amorphous InGaZnO4 of low density (4.75 g/cm³), O atom (bonded to 2 In and 1 Ga at 1.85 to 2.15 Å), defect-free, quenched sample 5 by HSE06 on r²SCAN geometries (remark: such values missed their lab check; a learned potential made the glass) => electric quadrupole coupling constant C_Q of the O-17 nucleus 4.88 MHz